{"compound": "V5Se2S2", "space_group": "C2/m, monoclinic", "system": "neutral vanadium antisite on the Se site, 27-atom host supercell, chemical potentials taken from the elemental phases", "method": "r2SCAN meta-GGA", "formation energy [eV]": 3.28}
{"compound": "Nb8Al", "space_group": "Fmmm, orthorhombic", "system": "neutral Al vacancy, Al-rich case, periodic cell with 36 atoms", "method": "r²SCAN+SOC", "remark": "doubtful: it includes the strain energy of another functional's geometry", "formation energy [eV]": 3.67}
{"compound": "AgCuIn4", "space_group": "Cccm, orthorhombic", "system": "neutral In antisite on the Ag site, 36-atom host supercell, chemical potentials taken from the elemental phases", "method": "HSE06 hybrid DFT", "remark": "doubtful: it includes the strain energy of another functional's geometry", "formation energy [eV]": 0.72}
{"compound": "CaLaCo4", "space_group": "F-43m, cubic", "system": "neutral La antisite on the Ca site, 24-atom host supercell, chemical potentials taken from the elemental phases", "method": "optB88-vdW", "remark": "doubtful: it includes the strain energy of another functional's geometry", "formation energy [eV]": -0.36}
{"compound": "Pt2AgGa2", "space_group": "P4/mbm", "system": "neutral Pt vacancy, 30-atom cell, from the pure elements", "method": "r²SCAN+SOC", "remark": "doubtful: it includes the strain energy of another functional's geometry", "formation energy [eV]": 1.54}
{"compound": "Fe2Pt3Ni3", "space_group": "I4122", "system": "neutral Ni vacancy (next to 4 Fe, 4 Ni and 4 Pt), 32-atom cell, from the pure elements", "method": "DFT (PBEsol)", "formation energy [eV]": 1.67}
{"compound": "MgPd5Te", "space_group": "P4/mmm", "system": "neutral Mg vacancy, 28-atom cell, from the pure elements", "method": "r2SCAN meta-GGA", "formation energy [eV]": 3.38}
{"compound": "TiPtTe4", "space_group": "P-3m1, trigonal", "system": "neutral Ti vacancy, 24-atom host supercell, chemical potentials taken from the elemental phases", "method": "optB88-vdW", "remark": "doubtful: it includes the strain energy of another functional's geometry", "formation energy [eV]": 2.74}
{"compound": "WP2", "space_group": "C2/m", "system": "neutral P-on-W antisite, 36-atom cell, P-rich", "method": "HSE06 hybrid DFT", "remark": "doubtful: it includes the strain energy of another functional's geometry", "formation energy [eV]": 2.05}
{"compound": "Mg2Au9Zn", "space_group": "P4/mmm", "system": "neutral B interstitial, 24-atom cell, from the pure elements", "method": "r2SCAN meta-GGA", "formation energy [eV]": 1.97}
{"compound": "Ca6InO8", "space_group": "Fm-3m, cubic", "system": "neutral O vacancy (5-fold site), 30-atom host supercell, chemical potentials taken from the elemental phases", "method": "MS-B86bl", "remark": "doubtful: it includes the strain energy of another functional's geometry", "formation energy [eV]": 0.71}
{"compound": "Ti5Pt3Ni2Ge5", "space_group": "C2, monoclinic", "system": "neutral Ti vacancy (site 2 of 3), 30-atom host supercell, chemical potentials taken from the elemental phases", "method": "PET-OMat-S (machine-learned potential)", "formation energy [eV]": 3.69}
{"compound": "Ca2HfIr3", "space_group": "P63/mmc", "system": "neutral Hf vacancy, 36-atom cell, from the pure elements", "method": "vdW-DF-cx", "remark": "doubtful: it includes the strain energy of another functional's geometry", "formation energy [eV]": 4.25}
{"compound": "Hf2ZnC", "space_group": "P21/m", "system": "neutral C vacancy, 32-atom cell, from the pure elements", "method": "r2SCAN meta-GGA", "formation energy [eV]": 3.00}
{"compound": "TaNiGa", "space_group": "F-43m, cubic", "system": "neutral Ni vacancy, 24-atom host supercell, chemical potentials taken from the elemental phases", "method": "BEEF-vdW", "remark": "doubtful: it includes the strain energy of another functional's geometry", "formation energy [eV]": 2.24}
{"compound": "Ru5Pt", "space_group": "P-62m, hexagonal", "system": "neutral Ru antisite on the Pt site, Ru-rich case, periodic cell with 36 atoms", "method": "DFT (PBEsol)", "formation energy [eV]": -0.17}
{"compound": "SrCaAl4O8", "space_group": "Imm2, orthorhombic", "system": "neutral Al self-interstitial, 42-atom host supercell, chemical potentials taken from the elemental phases", "method": "HSE06 hybrid DFT", "formation energy [eV]": 4.22}
{"compound": "ScHfGa6", "space_group": "P4/mmm", "system": "neutral Ga vacancy (next to 8 Ga and 4 Sc), 32-atom cell, from the pure elements", "method": "r²SCAN+SOC", "remark": "doubtful: it includes the strain energy of another functional's geometry", "formation energy [eV]": 0.56}
{"compound": "Ba6In2O", "space_group": "P21/c", "system": "neutral O vacancy, 36-atom cell, from the pure elements", "method": "DFT (PBEsol)", "formation energy [eV]": 5.13}
{"compound": "Ta2NbVN4", "space_group": "Pmm2, orthorhombic", "system": "neutral Nb antisite on the vanadium site, 32-atom host supercell, chemical potentials taken from the elemental phases", "method": "r2SCAN meta-GGA", "formation energy [eV]": -0.17}
{"compound": "sodalite-type Cd4Al6O12Te", "system": "neutral Cd self-interstitial, 46-atom host supercell, chemical potentials taken from the elemental phases", "method": "r²SCAN+rVV10", "formation energy [eV]": 2.17}
{"compound": "Cr4InGeC2", "space_group": "P-6m2, hexagonal", "system": "neutral Ge vacancy, 32-atom host supercell, chemical potentials taken from the elemental phases", "method": "MACE-MPA-0 (machine-learned potential)", "formation energy [eV]": 1.30}
{"compound": "ordered PbSe0.75Te0.25", "space_group": "I4/mmm, tetragonal", "system": "neutral Se vacancy (site 2 of 2), 32-atom host supercell, chemical potentials taken from the elemental phases", "method": "r2SCAN meta-GGA", "formation energy [eV]": 2.65}
{"compound": "Cs2KCrBr6", "space_group": "Fm-3m, cubic", "system": "neutral Cs vacancy, 30-atom host supercell, chemical potentials taken from the elemental phases", "method": "PET-OMat-S (machine-learned potential)", "formation energy [eV]": 4.05}